Calculated properties

- free-standing (100) slab of polar orthorhombic (Pca21) ZrO2 with 6 cation layers, polar axis c, 1×2 cell, bare, doped with 1 Ge for Zr per 51 Å² cell, dopants in the outermost cation layer: LDA on r²SCAN+rVV10 geometries (remark: not checked against measurements) solution energy (taking up rutile GeO2 and giving off monoclinic ZrO2) -0.252 eV per Ge, change on doping in the vacuum-level step (face near the dopants minus far face) -0.03 eV
- slab model of the monoclinic Hf0.5Zr0.5O2 (-111) surface (P21/c, free-standing, 6 cation layers), Hf and Zr in alternate planes, bare, doped with 1 Ge for Hf per 44 Å² cell, dopants in the second cation layer: r²SCAN+rVV10 (remark: not checked against measurements) solution energy (taking up rutile GeO2 and giving off monoclinic HfO2) 1.130 eV per Ge, change on doping in the vacuum-level step (face near the dopants minus far face) -0.09 eV